formula  case  functional  remark  ionisation energy minus that of the adsorbate-free film (taken from the bulk valence band edge, mean of both sides) [eV]
free-standing (100) slab of tetragonal (P42/nmc) Hf0.5Zr0.5O2 with 8 cation layers  indexing cell 3.6 × 3.6 × 5.2 Å, alternate-plane Hf/Zr order, substitution per face: 3 NH for O per 37 Å²  HSE06 on r²SCAN+rVV10 geometries  not checked against measurements; the bare film is only metastable; it may have no barrier to the lower form; sensitive to the arrangement of H; only metastable  -1.83